{"compound": "tetragonal Ca-Mg-Y compound CaMg2Y3", "space_group": "P4/mmm, no. 123", "method": "PET-OMAD-S (machine-learned potential)", "heat of formation [eV per atom]": -0.02}
{"compound": "tetragonal K2HgGeSe4", "space_group": "I-42m, no. 121", "method": "r²SCAN+SOC", "computed E_g (direct) [eV]": 1.990}
{"compound": "cubic uranium trisilicide (USi3)", "space_group": "Pm-3m, no. 221", "system": "(111)-oriented surface, slab thickness = 11.5 Å", "method": "hybrid DFT (HSE06)", "density of states within about 0.2 eV of the Fermi energy [states/eV per atom]": 0.570}
{"compound": "hexagonal Sc2AsTe", "space_group": "P6_3/mmc, no. 194", "system": "(11-20)-oriented surface, slab thickness = 9.8 Å", "method": "DFT (PBEsol)", "E_vac − E_F [eV]": 3.77}